Relaxed structures from a DFT study of an O vacancy near the interface of SiO2 on the polar faces of Al0.25Ga0.75N

They can include metastable forms and reference structures, such as a clean host or a free molecule. Learned potentials proposed many of the starting structures, and made any amorphous part.

A periodic cell (Al20Ga59H6N75O72Si33, charge +2), relaxed in r2SCAN:
265
Lattice="11.4786 0 0 -0.4415 11.4701 0 0.8757 -0.6175 24.9292" pbc="T T T"
N 8.495 7.166 0.44
N 2.269 8.827 0.479
N 4.606 11.042 0.58
N 9.386 4.146 0.677
N 3.275 5.707 0.722
N 0.147 6.436 0.71
N 5.41 7.916 0.678
N 1.01 3.387 0.847
N 6.228 4.887 0.751
N 10.733 9.561 0.841
N 7.776 10.297 0.797
N 1.858 0.409 0.868
N 10.351 1.121 0.921
N 7.206 1.889 0.863
N 4.108 2.692 0.961
Ga 8.018 5.405 1.236
Ga 10.276 7.708 1.217
Ga 4.079 9.284 1.218
Ga 6.784 0.066 1.328
Ga 3.724 0.84 1.301
Ga 11.131 4.69 1.339
Ga 1.901 7.016 1.283
Ga 7.212 8.496 1.279
Al 1.022 10.068 1.301
Ga 8.99 2.384 1.397
Ga 2.759 3.968 1.431
Al 4.999 6.163 1.377
Al 9.46 10.845 1.43
Al 0.57 1.65 1.456
Ga 5.891 3.157 1.496
N 8.005 5.454 3.231
N 10.246 7.725 3.202
N 7.131 8.484 3.231
N 4.072 9.225 3.215
N 1.065 9.989 3.213
N 6.745 0.085 3.284
N 3.693 0.855 3.28
N 0.593 1.648 3.322
N 8.942 2.408 3.342
N 11.138 4.693 3.284
N 4.973 6.219 3.278
N 1.94 7.015 3.264
N 9.409 10.796 3.304
N 5.878 3.206 3.41
N 2.772 4.001 3.365
Al 5.394 7.992 3.846
Ga 1.915 0.334 3.874
Ga 10.289 1.128 3.917
Ga 4.087 2.657 3.932
Ga 0.995 3.441 3.943
Ga 9.359 4.213 3.909
Al 6.288 4.978 3.907
Al 3.225 5.751 3.907
Ga 0.129 6.485 3.867
Ga 8.484 7.228 3.87
Al 2.347 8.764 3.879
Ga 10.745 9.504 3.86
Ga 7.625 10.271 3.896
Ga 4.541 11.023 3.899
Ga 7.177 1.872 3.95
N 1.89 0.352 5.828
N 6.281 4.982 5.812
N 3.178 5.769 5.815
N 8.48 7.262 5.828
N 5.374 8.044 5.762
N 2.357 8.749 5.813
N 10.727 9.523 5.82
N 10.271 1.127 5.857
N 7.146 1.849 5.896
N 4.067 2.662 5.878
N 0.948 3.459 5.88
N 9.401 4.226 5.864
N 0.141 6.462 5.851
N 7.574 10.317 5.857
N 4.551 11.019 5.872
Ga 8.934 2.413 6.435
Ga 2.735 3.967 6.446
Al 11.137 4.712 6.447
Al 1.875 6.999 6.421
Ga 10.256 7.745 6.441
Al 4.095 9.267 6.433
Ga 1.012 10.042 6.443
Ga 9.374 10.799 6.422
Al 6.716 0.095 6.455
Ga 3.656 0.854 6.458
Ga 0.565 1.64 6.455
Ga 5.846 3.193 6.465
Ga 8.043 5.482 6.479
Ga 4.958 6.268 6.464
Ga 7.134 8.517 6.474
N 11.124 4.692 8.345
N 1.864 6.99 8.344
N 6.7 0.12 8.355
N 3.614 0.907 8.419
N 0.583 1.609 8.41
N 8.919 2.41 8.37
N 5.802 3.24 8.45
N 2.753 3.93 8.396
N 7.991 5.476 8.436
N 10.218 7.768 8.403
N 4.12 9.247 8.354
N 1.006 10.11 8.438
N 9.36 10.8 8.368
N 4.991 6.28 8.458
N 7.087 8.496 8.454
Al 4.045 2.681 8.943
Ga 2.34 8.783 8.921
Al 1.897 0.409 9.003
Ga 10.25 1.129 8.954
Ga 7.156 1.904 8.973
Ga 0.97 3.421 9.029
Ga 9.35 4.194 8.997
Al 6.266 5.003 9.023
Ga 3.213 5.703 9.002
Ga 0.062 6.477 8.958
Ga 10.68 9.548 8.994
Ga 7.582 10.301 8.984
Ga 4.499 11.06 9.008
Ga 8.458 7.258 9.099
Al 5.372 8.031 9.121
N 4.022 2.715 10.819
N 10.221 1.159 10.877
N 9.336 4.143 10.923
N 11.58 6.497 10.915
N 2.297 8.744 10.921
N 7.595 10.32 10.916
N 1.892 0.426 10.959
N 7.174 1.927 10.97
N 0.924 3.354 10.991
N 6.249 5.001 10.96
N 3.134 5.742 10.99
N 10.686 9.587 10.994
N 4.469 11.029 10.96
N 8.481 7.253 11.078
N 5.305 8.088 11.116
Al 1.827 6.988 11.192
Ga 5.788 3.183 11.268
Ga 1.006 10.09 11.293
Ga 6.679 0.124 11.53
Al 0.479 1.589 11.541
Al 8.934 2.406 11.533
Ga 11.104 4.688 11.521
Ga 9.333 10.864 11.471
Ga 3.703 0.949 11.569
Ga 8.04 5.424 11.617
Ga 2.691 3.916 11.662
Ga 4.904 6.237 11.695
Ga 10.276 7.77 11.729
Ga 7.157 8.566 11.69
Al 3.947 9.362 11.691
O 11.653 1.094 13.188
O 4.452 1.439 13.186
H 2.698 3.829 13.19
H 10.573 7.95 13.225
O 6.865 -0.009 13.321
O 9.195 2.216 13.25
O 10.946 4.999 13.316
O 3.191 9.694 13.278
O 8.195 5.066 13.43
O 4.909 5.862 13.491
O 7.484 8.975 13.467
O 9.042 11.103 13.684
Si 10.214 1.15 13.902
Si 7.469 10.481 14.031
Si 9.613 5.106 14.166
O 3.081 7.438 14.56
Si 4.657 1.658 14.735
Si 4.088 6.193 14.822
Si 3.279 9.038 14.755
O 9.627 6.62 14.914
O 6.022 2.655 14.961
O 3.118 4.986 15.311
O 4.776 9.3 15.299
O 3.354 2.379 15.364
O 9.678 4.053 15.416
O 10.45 1.531 15.461
O 0.855 3.441 15.615
O 7.033 10.591 15.607
O 5.038 0.407 15.653
Si 2.462 3.623 15.879
O 2.199 9.501 15.894
Si 10.824 3.015 16.003
Si 7.033 3.258 15.981
Si 5.452 10.558 16.044
O 5.114 6.619 16.057
Si 9.425 7.294 16.281
O 6.825 4.756 16.361
O 9.19 8.836 16.411
O 11.372 10.09 16.885
O 7.92 2.45 17
Si 5.875 5.814 17.216
Si 1.373 9.486 17.286
O 2.587 3.676 17.474
O 9.523 6.385 17.547
Si 9.894 9.894 17.494
O 10.472 3.027 17.593
O 5.27 10.364 17.614
O 9.405 -0.311 17.849
O 1.236 7.978 17.956
O 4.794 5.082 18.119
Si 8.99 2.92 18.227
O 7.017 6.506 18.177
O 1.993 10.496 18.392
Si 3.346 4.514 18.61
Si 8.462 5.956 18.745
O 8.476 4.34 18.807
O 10.046 9.079 18.872
O 2.375 5.735 19.022
Si 5.219 10.907 19.133
O 4.801 0.824 19.229
Si 8.721 0.168 19.294
O 8.903 1.781 19.339
Si 1.584 7.113 19.336
O 7.19 -0.19 19.447
O 3.772 3.426 19.698
Si 2.042 -0.307 19.837
O 2.343 1.274 19.885
O 4.689 9.628 19.988
Si 3.852 1.863 20.084
O 9.015 6.617 20.088
O 11.694 6.7 20.153
O 2.578 8.027 20.195
O 11.541 10.845 20.156
Si 10.272 9.877 20.294
O 9.034 10.882 20.505
Si 3.436 9.196 20.917
Si 10.332 7.06 20.983
O 2.494 10.511 21.008
O 10.393 8.648 21.298
O 4.456 1.954 21.558
O 5.811 -0.261 22.107
O 10.07 6.371 22.44
O 3.725 8.681 22.419
Si 5.289 1.146 22.659
O 6.231 8.608 23.141
O 5.35 4.143 23.248
O 1.56 7.296 23.237
O 11.476 4.284 23.281
O 2.762 4.684 23.325
O 6.486 1.906 23.443
O 10.203 1.917 23.355
O 8.779 4.099 23.368
O 7.415 6.246 23.371
O 1.548 0.881 23.486
O 4.703 6.575 23.529
O 8.84 8.317 23.463
Ga 6.025 10.333 23.541
O 7.765 10.886 23.54
Si 8.978 6.724 23.613
Si 2.669 8.375 23.631
O 10.344 10.363 23.555
O 4.128 0.626 23.742
Ga 7.026 3.707 23.749
Ga 1.209 5.551 23.697
O 1.947 9.848 23.694
Si 10.208 3.457 23.79
Si 4.209 5.051 23.849
Si 6.162 7.213 23.831
Ga 11.278 0.597 23.875
Si 2.701 -0.067 24.034
Si 8.882 9.839 23.952
H 11.56 9.047 24.749
H 8.033 1.254 24.766
H 1.918 2.755 24.751
H 5.072 2.134 24.879

A periodic cell (Al20Ga59H6N75O72Si33, charge +2), relaxed in r2SCAN:
265
Lattice="11.4786 0 0 -0.4415 11.4701 0 0.8757 -0.6175 24.9292" pbc="T T T"
N 8.466 7.157 0.471
N 2.252 8.822 0.474
N 4.586 11.043 0.577
N 9.371 4.14 0.68
N 3.258 5.701 0.726
N 0.129 6.429 0.709
N 5.387 7.918 0.684
N 0.998 3.38 0.845
N 6.208 4.882 0.756
N 10.716 9.554 0.841
N 7.754 10.304 0.814
N 1.84 0.401 0.864
N 10.337 1.117 0.922
N 7.191 1.888 0.861
N 4.095 2.686 0.96
Ga 8 5.392 1.247
Ga 10.259 7.701 1.22
Ga 4.059 9.285 1.218
Ga 6.761 0.068 1.33
Ga 3.706 0.836 1.299
Ga 11.119 4.683 1.336
Ga 1.885 7.011 1.28
Ga 7.189 8.499 1.288
Al 1.007 10.06 1.297
Ga 8.976 2.377 1.397
Ga 2.746 3.961 1.43
Al 4.983 6.16 1.378
Al 9.445 10.841 1.429
Al 0.556 1.645 1.454
Ga 5.876 3.153 1.499
N 7.999 5.446 3.236
N 10.24 7.719 3.202
N 7.122 8.482 3.237
N 4.066 9.224 3.216
N 1.06 9.984 3.209
N 6.736 0.085 3.285
N 3.686 0.852 3.278
N 0.589 1.643 3.319
N 8.935 2.401 3.343
N 11.134 4.686 3.282
N 4.967 6.215 3.28
N 1.935 7.01 3.261
N 9.404 10.792 3.304
N 5.872 3.2 3.412
N 2.769 3.994 3.364
Al 5.387 7.989 3.846
Ga 1.912 0.33 3.872
Ga 10.286 1.123 3.913
Ga 4.083 2.65 3.933
Ga 0.993 3.435 3.941
Ga 9.357 4.207 3.908
Al 6.282 4.972 3.908
Al 3.221 5.745 3.904
Ga 0.125 6.479 3.862
Ga 8.478 7.223 3.866
Al 2.342 8.759 3.875
Ga 10.74 9.499 3.854
Ga 7.618 10.27 3.894
Ga 4.534 11.02 3.899
Ga 7.171 1.868 3.954
N 1.9 0.35 5.827
N 6.285 4.975 5.813
N 3.183 5.759 5.813
N 0.146 6.457 5.844
N 8.484 7.258 5.821
N 5.377 8.04 5.76
N 2.362 8.745 5.809
N 10.73 9.52 5.812
N 10.278 1.123 5.854
N 7.149 1.844 5.902
N 4.075 2.654 5.881
N 0.958 3.454 5.878
N 9.408 4.221 5.86
N 7.575 10.317 5.854
N 4.556 11.016 5.871
Ga 0.574 1.636 6.45
Ga 8.941 2.41 6.429
Ga 2.745 3.957 6.449
Al 11.146 4.706 6.44
Al 1.881 6.993 6.411
Ga 10.26 7.74 6.429
Al 4.101 9.266 6.428
Ga 1.016 10.039 6.433
Ga 9.377 10.794 6.413
Al 6.718 0.089 6.461
Ga 3.667 0.848 6.465
Ga 5.851 3.188 6.47
Ga 8.051 5.479 6.472
Ga 4.964 6.263 6.456
Ga 7.14 8.515 6.466
N 11.144 4.685 8.336
N 1.879 6.983 8.331
N 4.136 9.247 8.347
N 6.706 0.112 8.366
N 3.641 0.899 8.432
N 0.605 1.606 8.403
N 8.935 2.407 8.361
N 2.779 3.914 8.404
N 8.011 5.476 8.427
N 5.006 6.274 8.447
N 10.23 7.764 8.387
N 7.104 8.497 8.441
N 1.017 10.11 8.425
N 9.369 10.797 8.357
N 5.819 3.236 8.463
Ga 10.268 1.124 8.936
Ga 0.073 6.475 8.941
Ga 2.353 8.781 8.897
Al 1.92 0.405 8.993
Ga 7.179 1.896 8.968
Al 4.069 2.668 8.968
Ga 0.99 3.416 9.025
Ga 9.368 4.192 8.988
Al 6.289 5.007 9.015
Ga 3.229 5.696 8.987
Ga 10.69 9.543 8.975
Ga 7.596 10.298 8.984
Ga 4.513 11.044 9.038
Ga 8.472 7.259 9.09
Al 5.391 8.028 9.101
N 10.254 1.153 10.85
N 1.935 0.418 10.946
N 4.074 2.691 10.866
N 9.365 4.144 10.909
N 11.596 6.499 10.891
N 2.311 8.743 10.88
N 7.615 10.324 10.92
N 7.211 1.921 10.963
N 0.96 3.349 10.989
N 6.287 5.013 10.954
N 3.151 5.736 10.972
N 10.702 9.583 10.969
N 4.487 10.992 11.018
N 8.499 7.267 11.064
N 5.338 8.077 11.07
Ga 5.852 3.199 11.243
Al 1.843 6.989 11.156
Ga 1.018 10.084 11.252
Ga 6.707 0.125 11.544
Al 0.514 1.576 11.514
Al 8.978 2.405 11.518
Ga 11.133 4.688 11.509
Ga 9.362 10.866 11.459
Ga 3.737 0.929 11.601
Ga 8.086 5.436 11.623
Ga 2.719 3.92 11.663
Ga 4.926 6.247 11.654
Ga 10.297 7.769 11.714
Ga 7.171 8.568 11.681
Al 3.965 9.277 11.699
O 11.716 1.013 13.139
O 9.3 2.216 13.215
H 2.778 3.823 13.193
H 10.566 7.962 13.212
O 6.939 0.103 13.341
O 4.445 1.274 13.318
O 11.034 5.041 13.289
O 3.217 9.228 13.31
O 8.302 5.138 13.419
O 4.868 6.009 13.448
O 7.402 9.02 13.474
O 9.083 11.086 13.656
Si 10.286 1.128 13.867
Si 7.498 10.527 14.018
Si 9.711 5.123 14.168
Si 4.771 1.978 14.675
O 6.039 3.051 14.79
O 9.734 6.633 14.94
Si 3.392 9.115 14.912
Si 4.378 6.144 14.951
O 4.489 10.268 15.227
O 3.13 5.124 15.272
O 3.884 7.641 15.311
O 10.562 1.509 15.406
O 3.445 2.499 15.394
O 9.845 4.095 15.412
O 0.944 3.444 15.526
O 7.1 10.659 15.613
Si 10.922 3 15.947
Si 2.502 3.748 15.856
O 2.103 9.397 15.884
O 5.682 1.145 16.037
O 5.623 5.874 15.987
Si 5.596 10.925 16.151
Si 6.576 2.655 16.3
Si 9.399 7.247 16.308
O 9.097 8.778 16.448
O 8.051 2.356 16.848
O 11.292 10.028 16.893
Si 1.295 9.426 17.288
O 5.945 3.681 17.363
O 2.565 3.791 17.447
O 10.591 2.907 17.534
Si 5.747 5.312 17.49
Si 9.821 9.824 17.518
O 9.451 6.354 17.579
O 5.346 10.485 17.646
O 9.302 -0.405 17.865
O 1.144 7.934 17.985
Si 9.082 2.795 18.103
O 4.409 5.559 18.323
O 6.977 6.042 18.268
O 1.931 10.463 18.368
Si 3.162 4.589 18.699
O 8.677 4.185 18.8
Si 8.484 5.768 18.788
O 9.999 9.034 18.907
O 4.759 0.826 19.247
O 2.02 5.6 19.195
Si 5.208 10.932 19.208
Si 8.697 0.136 19.32
O 8.958 1.718 19.276
Si 1.46 7.097 19.389
O 7.16 -0.152 19.567
O 3.716 3.426 19.658
Si 2.006 -0.345 19.824
O 2.297 1.242 19.875
O 4.665 9.601 19.959
Si 3.793 1.871 20.078
O 8.944 6.506 20.13
O 11.582 6.794 20.237
O 2.562 7.975 20.158
O 11.525 10.762 20.191
Si 10.22 9.842 20.323
O 9.017 10.88 20.534
Si 3.408 9.15 20.886
Si 10.207 7.051 21.036
O 2.482 10.476 20.976
O 10.203 8.638 21.358
O 4.401 1.965 21.553
O 5.763 -0.259 22.097
O 3.694 8.647 22.391
O 10.016 6.357 22.497
Si 5.248 1.155 22.647
O 6.183 8.607 23.141
O 5.325 4.14 23.249
O 1.532 7.291 23.241
O 11.454 4.27 23.28
O 2.737 4.675 23.332
O 6.455 1.904 23.427
O 10.176 1.906 23.363
O 8.754 4.088 23.38
O 7.371 6.23 23.393
O 1.521 0.865 23.479
O 4.668 6.573 23.54
O 8.772 8.301 23.522
Ga 5.993 10.337 23.531
O 7.736 10.879 23.541
Si 2.653 8.361 23.621
O 10.314 10.346 23.572
O 4.099 0.637 23.741
Ga 1.181 5.545 23.692
Si 8.928 6.709 23.659
O 1.944 9.841 23.681
Si 10.185 3.447 23.793
Ga 7 3.703 23.75
Si 6.127 7.214 23.838
Ga 11.253 0.584 23.875
Si 4.184 5.045 23.854
Si 2.68 -0.073 24.03
Si 8.848 9.834 23.969
H 1.907 2.751 24.748
H 11.542 9.037 24.749
H 8.02 1.253 24.764
H 5.063 2.127 24.878

A periodic cell (Al20Ga59H6N75O72Si33, charge +2), relaxed in r2SCAN:
265
Lattice="11.4786 0 0 -0.4415 11.4701 0 0.8757 -0.6175 24.9292" pbc="T T T"
N 8.444 7.189 0.478
N 2.226 8.862 0.47
N 4.567 11.071 0.572
N 9.349 4.169 0.675
N 6.184 4.907 0.739
N 3.24 5.733 0.716
N 0.108 6.462 0.7
N 5.368 7.949 0.681
N 7.17 1.919 0.849
N 0.979 3.41 0.841
N 10.697 9.586 0.839
N 7.738 10.334 0.809
N 1.821 0.425 0.858
N 10.318 1.143 0.916
N 4.077 2.712 0.939
Ga 7.976 5.418 1.24
Ga 10.24 7.732 1.22
Ga 4.04 9.315 1.216
Ga 6.743 0.099 1.324
Ga 3.688 0.865 1.294
Ga 11.099 4.714 1.33
Ga 1.865 7.042 1.272
Ga 7.169 8.53 1.291
Al 0.986 10.091 1.308
Al 0.538 1.675 1.449
Ga 8.957 2.406 1.392
Ga 2.731 3.99 1.42
Al 4.965 6.189 1.372
Al 9.427 10.871 1.433
Ga 5.855 3.183 1.49
N 7.984 5.477 3.23
N 10.228 7.752 3.202
N 7.108 8.515 3.237
N 4.052 9.256 3.213
N 1.046 10.017 3.213
N 6.722 0.119 3.28
N 3.672 0.885 3.272
N 0.575 1.676 3.315
N 8.921 2.434 3.338
N 11.122 4.719 3.276
N 4.954 6.246 3.274
N 1.922 7.043 3.255
N 9.39 10.825 3.305
N 5.858 3.232 3.404
N 2.758 4.026 3.355
Al 5.373 8.02 3.846
Ga 1.9 0.365 3.873
Ga 10.272 1.158 3.914
Ga 4.071 2.684 3.932
Ga 0.982 3.469 3.938
Ga 9.344 4.24 3.903
Al 6.269 5.003 3.906
Al 3.209 5.776 3.901
Ga 0.114 6.511 3.861
Ga 8.464 7.254 3.863
Al 2.33 8.791 3.876
Ga 10.726 9.532 3.858
Ga 7.603 10.305 3.894
Ga 4.521 11.054 3.897
Ga 7.158 1.902 3.953
N 1.894 0.386 5.827
N 6.279 5.009 5.811
N 3.177 5.793 5.811
N 0.141 6.491 5.843
N 8.476 7.292 5.817
N 5.366 8.073 5.76
N 2.354 8.779 5.808
N 10.723 9.556 5.812
N 10.27 1.162 5.853
N 7.141 1.881 5.902
N 4.069 2.69 5.88
N 0.953 3.49 5.876
N 9.402 4.257 5.855
N 7.566 10.354 5.852
N 4.547 11.051 5.868
Ga 0.568 1.672 6.45
Ga 8.933 2.45 6.433
Al 11.139 4.741 6.442
Al 1.876 7.027 6.413
Ga 10.254 7.774 6.426
Al 4.093 9.302 6.43
Ga 1.011 10.074 6.435
Ga 9.368 10.832 6.41
Al 6.708 0.126 6.462
Ga 3.662 0.885 6.468
Ga 5.844 3.226 6.476
Ga 2.74 3.992 6.454
Ga 8.045 5.512 6.472
Ga 4.958 6.295 6.461
Ga 7.132 8.55 6.462
N 11.14 4.721 8.339
N 1.882 7.018 8.333
N 4.131 9.286 8.349
N 6.698 0.151 8.367
N 3.642 0.938 8.434
N 0.604 1.643 8.402
N 8.933 2.453 8.366
N 2.78 3.951 8.41
N 8.014 5.512 8.424
N 10.23 7.802 8.379
N 7.1 8.535 8.434
N 1.019 10.147 8.427
N 9.365 10.837 8.351
N 5.819 3.278 8.47
N 5.009 6.306 8.455
Ga 10.266 1.164 8.93
Ga 0.074 6.513 8.942
Ga 2.351 8.814 8.907
Al 1.922 0.444 8.995
Ga 7.177 1.934 8.972
Al 4.071 2.705 8.978
Ga 0.989 3.454 9.028
Ga 9.368 4.236 9.01
Al 6.301 5.046 9.03
Ga 3.23 5.733 8.999
Ga 10.687 9.582 8.967
Ga 7.593 10.336 8.976
Ga 4.507 11.081 9.048
Ga 8.471 7.297 9.081
Al 5.389 8.066 9.098
N 10.254 1.196 10.841
N 1.944 0.459 10.947
N 4.087 2.725 10.877
N 9.374 4.191 10.941
N 11.596 6.543 10.885
N 2.311 8.781 10.897
N 7.614 10.367 10.91
N 7.215 1.956 10.966
N 0.967 3.384 10.988
N 6.324 5.053 10.979
N 3.158 5.773 10.991
N 8.501 7.314 11.04
N 10.702 9.627 10.956
N 4.483 11.026 11.034
N 5.337 8.115 11.059
Ga 5.865 3.243 11.25
Al 1.841 7.023 11.177
Ga 1.015 10.126 11.242
Ga 9.362 10.907 11.444
Ga 6.709 0.16 11.541
Al 0.515 1.61 11.506
Al 8.982 2.444 11.519
Ga 11.15 4.729 11.531
Ga 3.745 0.971 11.627
Ga 2.724 3.95 11.672
Ga 8.127 5.503 11.687
Ga 4.945 6.286 11.653
Ga 10.289 7.814 11.699
Ga 7.172 8.603 11.658
Al 3.97 9.304 11.715
O 11.701 1.013 13.115
O 9.285 2.241 13.214
H 2.793 3.811 13.196
H 10.53 8.013 13.197
O 6.914 0.12 13.342
O 11.193 5.108 13.303
O 3.25 9.205 13.345
O 4.426 1.311 13.367
O 4.986 6.072 13.445
O 7.397 9.044 13.441
O 8.505 5.422 13.481
O 9.067 11.115 13.668
Si 10.278 1.157 13.856
Si 7.484 10.541 14.002
Si 9.914 5.321 14.239
Si 4.838 1.986 14.719
O 6.164 2.989 14.796
Si 4.475 6.165 14.944
Si 3.391 9.077 14.947
O 10.146 6.764 15.067
O 3.175 5.185 15.159
O 4.343 10.333 15.35
O 10.606 1.556 15.378
O 9.965 4.178 15.402
O 4.032 7.67 15.354
O 3.576 2.587 15.493
O 1.048 3.433 15.474
O 7.066 10.624 15.589
Si 2.576 3.837 15.825
Si 11.014 3.045 15.905
O 2.017 9.154 15.887
O 5.67 5.815 15.993
O 5.738 1.127 16.098
Si 5.586 10.892 16.178
Si 6.698 2.615 16.314
Si 9.893 7.423 16.456
O 8.178 2.303 16.849
O 8.696 8.51 16.751
O 11.006 8.857 16.751
Si 1.203 8.943 17.267
O 6.107 3.665 17.368
O 2.569 4.06 17.4
O 10.726 2.9 17.498
Si 5.921 5.298 17.493
O 9.846 6.347 17.635
Si 9.576 9.543 17.637
O 5.461 10.35 17.66
O 8.913 10.969 17.89
O 1.365 7.535 18.049
Si 9.225 2.779 18.08
O 7.218 6.034 18.148
O 1.372 10.22 18.255
O 4.614 5.506 18.412
Si 3.341 4.537 18.715
Si 8.729 5.775 18.697
O 8.843 4.175 18.77
O 10.136 9.058 19.044
O 4.789 0.643 19.194
O 9.131 1.68 19.248
Si 5.312 10.818 19.211
Si 8.771 0.126 19.345
O 3.875 3.206 19.416
O 7.22 -0.106 19.547
O 2.257 5.399 19.528
O 2.31 1.097 19.62
Si 1.63 6.874 19.557
Si 1.906 -0.463 19.718
Si 3.803 1.699 19.947
O 4.82 9.489 20.001
O 9.079 6.49 20.104
O 2.723 7.844 20.207
O 11.719 6.693 20.376
O 11.517 10.838 20.43
Si 10.262 9.852 20.479
O 8.998 10.83 20.592
O 2.533 10.366 20.724
Si 3.506 9.086 20.871
Si 10.294 7.004 21.077
O 10.312 8.588 21.432
O 4.283 1.851 21.469
O 5.74 -0.266 22.072
O 3.698 8.724 22.428
O 10.017 6.343 22.54
Si 5.194 1.149 22.595
O 6.188 8.632 23.136
O 5.295 4.168 23.225
O 1.528 7.317 23.227
O 11.446 4.274 23.283
O 2.716 4.709 23.325
O 6.395 1.928 23.353
O 10.149 1.924 23.36
O 8.724 4.089 23.371
O 7.362 6.257 23.397
O 8.151 -0.562 23.543
O 1.503 0.909 23.485
O 4.657 6.604 23.53
O 8.768 8.332 23.511
Ga 5.968 10.36 23.527
O 10.284 10.383 23.538
Si 2.625 8.407 23.622
O 1.894 9.88 23.647
O 4.079 0.638 23.723
Ga 6.968 3.714 23.726
Ga 1.158 5.571 23.684
Si 8.915 6.742 23.668
Si 10.161 3.466 23.786
Si 4.164 5.079 23.843
Si 6.116 7.24 23.835
Ga 11.237 0.613 23.868
Si 2.651 -0.046 24.028
Si 8.826 9.864 23.965
H 1.885 2.781 24.744
H 11.527 9.07 24.747
H 8.011 1.277 24.752
H 5.042 2.145 24.855
